Simulation summary

Within rev-vdW-DF2, the band of the Si-O stretch of OH bonded to Si (2 modes per cell) at the reacting site after the step O-HfCl3* + NH3 → O-HfCl2(NH2)* + HCl (earlier: HfCl4 binds at O-H and loses Cl as HCl) on (101)-oriented alpha-cristobalite SiO2 with 4.9 Q3 Si-OH surface sites per nm² (cell area 1.6 nm²) (remark: not checked against measurements; the product may have lower forms) is found to have an infrared intensity per cell for polarization perpendicular to the surface of 45 km/mol. The band of the Si-O stretch of OH bonded to Si (2 modes per cell) at the reacting site before the step O-H* + O-MoO2Cl* → (O)2MoO2* + HCl (earlier: MoO2Cl2 binds at O-H and loses Cl as HCl) on Si(100)-(2×1), with one OH and one H on each dimer, and every OH on the same side of the row (1.2 nm² cell) was studied in r²SCAN+rVV10 (remark: not checked against measurements), where its infrared intensity per cell for polarization perpendicular to the surface equals 39 km/mol. The band of the bend of OH bonded to Ga and In (one mode per cell) at the reacting site before the step O-H* + O-Si(SiCl3)Cl2* → (O)2Si(SiCl3)Cl* + HCl (earlier: Si2Cl6 binds at O-H and loses Cl as HCl; SiCl3 = trichlorosilyl) on amorphous InGaZnO4 surface model (OH coverage = 6.9 nm⁻²) (cell area 1.2 nm²) was studied in DFT (PBEsol) (remark: not checked against measurements; one small patch, and a learned potential made the glass), where its infrared intensity per cell for polarization perpendicular to the surface equals 0.3 km/mol.